PET-OMat-S (machine-learned potential) predicts that Ti3MoCo2(110) surface (Fmm2) (film thickness 8.6 Å) has an E_surf of 2.2 J m⁻².
DFT-r2SCAN predicts that the (110) surface of FeCoB (Fmmm) (7.1 Å film) (remark: doubtful: it includes the strain energy of another functional's geometry) has an E_surf of 2.6 J m⁻².
DFT-PBE predicts that the (100) surface of Pd2GeSi (Pmn21) (5.2 Å film) (remark: doubtful: it includes the strain energy of another functional's geometry) has an E_surf of 1.3 J m⁻².
WC predicts that the (110) surface of Fe2PtNi (Pmmm) (6.4 Å film) (remark: doubtful: it includes the strain energy of another functional's geometry) has an E_surf of 2.2 J m⁻².
DFT-PBE gives Ga2AlP3(100) surface (Imm2) (film thickness 3.9 Å) (remark: doubtful: it includes the strain energy of another functional's geometry) an E_surf of 0.7 J m⁻².
EAM (force field) predicts that CoPt2Ni3(100) surface (C2/m) (film thickness 6.4 Å) has an E_surf of 2.5 J m⁻².
DFT-PBE gives SrCaSn(010) surface (Pnma) (film thickness 7.7 Å) (remark: doubtful: it includes the strain energy of another functional's geometry) an E_surf of 0.7 J m⁻².
PET-MAD-S 1.6 (machine-learned potential) predicts that the (010) surface plane of tantalum pentoxide (Ta2O5) (Cmmm) (film thickness 13.0 Å) has an E_surf of 0.8 J m⁻².
DFT-PBEsol predicts that CoAgAl2(110) surface (P4/mmm) (film thickness 6.0 Å) has an E_surf of 1.7 J m⁻².
DFT-PBEsol gives orthorhombic nickel germanide(001) surface (Pnma) (film thickness 11.5 Å) an E_surf of 1.7 J m⁻².
PET-OMat-S (machine-learned potential) gives In2NP(11-20) surface (P3m1) (film thickness 7.8 Å) an E_surf of 0.4 J m⁻².
PET-OMat-S (machine-learned potential) predicts that the (11-20) surface of MgAl2N2 (R-3m) (7.6 Å film) has an E_surf of 1.8 J m⁻².
DFT-PBEsol predicts that Fe3Ni2(010) surface (Fmmm) (film thickness 7.5 Å) has an E_surf of 2.6 J m⁻².
DFT-r2SCAN predicts that ZrTiN2(11-20) surface (R-3m) (film thickness 4.7 Å) has an E_surf of 2.9 J m⁻².
DFT-r2SCAN predicts that KHg2(100) surface (Imma) (film thickness 5.1 Å) has an E_surf of 0.3 J m⁻².
PBEsol+D3(BJ) predicts that the (100) surface of beta-tin-type InSb (I-4m2) (14.5 Å film) (remark: doubtful: it includes the strain energy of another functional's geometry) has an E_surf of 0.8 J m⁻².